Computed values

LaYIn6 (P4/mmm, No. 123), substitutional Tl on the In site (next to 8 In, 2 La and 2 Y), 1 out of 24
functional: HSE06 hybrid DFT
ΔE_sub: 0.26 eV

(11-20)-oriented MgYCuP2 surface (P3m1, No. 156), 16.0 Å thick
functional: rVV10
calculated minimum direct band gap: 0.970 eV

(010)-oriented Pd3Te2 surface (Ibam, No. 72), 10.9 Å thick
functional: DFT (PBEsol)
calculated band-gap energy: 0.00 eV

CaPd7 (Fm-3m, No. 225), neutral Ca monovacancy, supercell of 32 atoms
functional: DFT (PBEsol)
DOS within ~0.4 eV of EF: 1.232 states/eV per atom